DFT results

Calculations on a Zn atom (neighbours O at 1.94, 1.99 and 2.14 Å; H at 1.58 Å; nearest metal Zn at 2.77 Å; 1.58 Å from the defect) at an O vacancy holding one H (charge -1; as H on metal; the missing O was bonded to 2 In and 2 Zn; nearest metals Zn at 1.8 Å, In at 2.0 Å, Zn at 2.3 Å, In at 2.7 Å and In at 3.7 Å) in amorphous In-Ga-Zn oxide (In:Ga:Zn = 5:1:6) with LAK ΔSCF on r2SCAN geometries (remark: not checked against measurements; a learned potential made the glass; it may ionize in a larger cell; metals trap two of the electrons, and in HSE06 such forms are almost never as stable as charge +1; without the cell's charged background, about 0.2 eV higher per unit of positive charge) yield a zinc 2p core-level binding energy minus its mean value in the film without defects of 0.06 eV.
Calculations on a F interstitial in zinc-blende BP (#216) (Δμ<sub>i</sub> = 0 for all elements, relative to the elemental phases) with r2SCAN with HSE06 band edges (remark: a lower state may be missing; not checked against measurements) yield a formation energy for E<sub>F</sub> in the middle of the band gap of 1.52 eV and a stable charge state q at midgap E<sub>F</sub> of 1 e.
With rev-vdW-DF2 on r2SCAN+rVV10 geometries, we obtain for one Ne atom in amorphous silicon oxycarbide with 9% C and no H (modelled as Si42C10O64) (at one cell's bottleneck, in a ring of 9 Si and 9 O atoms, centred 2.44 Å from the nearest atom of the undisturbed glass, closest contact Ne to O 2.49 Å) (remark: not checked against measurements; the glass is a bond-switching model) a permeation activation energy E<sub>P</sub> (maximum along the most favorable pathway through the glass, measured from the free gas) of 0.16 eV and a migration energy E<sub>m</sub> (deepest site to the peak of the lowest-barrier path across the glass) of 0.26 eV.
With r2SCAN+rVV10, we obtain for the band of the N-H stretch of weakly hydrogen-bonded NH bonded to two Si (2 modes per cell) at the reacting site before the step Mo(CO)6 → Mo(CO)5* + CO on β-Si<sub>3</sub>N<sub>4</sub>(0001) surface terminated with 6.0 NH<sub>2</sub> and 6.0 NH per nm² (computational cell 1.5 nm² in area) (remark: such values missed their lab check in r2SCAN+rVV10) an intensity-weighted mean harmonic frequency of 3394 cm^-1 and a harmonic frequency with H replaced by D of 2479 cm^-1.